[scalar-relativistic PBE0] neutral Ni atom interacting with a neutral Nb atom in vacuum, lowest-energy electronic solution found, vs. two non-interacting atoms (remark: not checked against measurements): energy relative to the separated atoms at R = 0.25 Å = 11591.6 eV, energy relative to the separated atoms at R = 0.3 Å = 7459.1 eV, energy relative to the separated atoms at R = 0.35 Å = 4990.2 eV, energy relative to the separated atoms at R = 0.4 Å = 3476.5 eV, energy relative to the separated atoms at R = 0.45 Å = 2474.8 eV, energy relative to the separated atoms at R = 0.5 Å = 1806.5 eV
[r2SCAN+rVV10] H2S adsorbed on Si(100)-(2×1), with one H on each dimer atom, coverage 0.85 per nm², intact: surface preparation energy (distortion to the adsorption geometry) = 0.01 eV, energy cost of distorting the adsorbate from its free geometry to its adsorbed geometry = 0.00 eV, interaction energy between the deformed adsorbate and the deformed surface = -0.20 eV, adsorption energy contribution from nonlocal vdW correlation = -0.13 eV, change in zero-point energy upon adsorption = 0.04 eV, top harmonic vibrational wavenumber of the adsorbate = 2694 1/cm
[scalar-relativistic PBE0] an isolated pair of neutral Cd and Re atoms, lowest electronic state found, classical scattering by the repulsive part of the potential, by centre-of-mass energy (remark: not checked against measurements): diffusion cross-section Q⁽¹⁾ at E = 100 eV = 5.42 Å², diffusion cross-section Q⁽¹⁾ at E = 300 eV = 3.48 Å², diffusion cross-section Q⁽¹⁾ at E = 1000 eV = 2.03 Å², diffusion cross-section Q⁽¹⁾ at E = 3000 eV = 1.15 Å²
[transition-state theory on r2SCAN+rVV10] OH-terminated a-WO3 (4.1 OH/nm²) as a model for tungsten native oxide, butanethiol adsorbed, lateral cell area 1.46 nm², under 10 Pa of gas (remark: not checked against measurements; one patch of a glass that a learned potential made): common logarithm of the fraction of sites occupied by the intact molecule at equilibrium at 250 °C, disregarding reactions = -5.4
[r2SCAN+rVV10] single Ir atom adsorbed on W(110) at a biaxial strain of −1.5%: shortest interatomic distance to W at the equilibrium adsorption site (lowest in energy) = 2.44 Å, z_ad − z_top(clean) at the lowest-energy site = 1.85 Å, net atomic charge from Bader analysis at the most stable site = -0.87 e, unsigned Hirshfeld spin moment of the adatom in its ground-state adsorption site = 0.00 μB
[r2SCAN+rVV10] supported Ir_2 cluster on a single layer of WS2, most stable three-dimensional or standing geometry: smallest Ir-Ir separation within the cluster = 2.30 Å, shortest bond length to surface S = 2.30 Å, overall charge state of the cluster from Bader charge analysis = 0.09 e, sum of the Hirshfeld spin moments of the cluster atoms = 3.1 μB, energy to detach the cluster from the support with its shape held frozen (positive if bound) = 2.62 eV
[r²SCAN] amorphous In-Zn oxide (In:Zn = 1:3), O atom (bonded to 2 In and 2 Zn; 2.86 Å from the defect) at an O vacancy (charge 0; the missing O was bonded to 2 In and 1 Zn; nearest metals Zn at 1.6 Å, In at 1.9 Å, In at 2.3 Å, Zn at 2.7 Å and Zn at 3.1 Å) (remark: such values missed their lab check; a learned potential made the glass; it may ionize in a larger cell): ¹⁷O quadrupole coupling constant (C_Q) = 1.15 MHz, asymmetry parameter of the nuclear quadrupole interaction = 0.89
[HSE] FeSi-type RuSi in P213, point defect O_i: shortest O–Si separation, defect charge 0 = 1.71 Å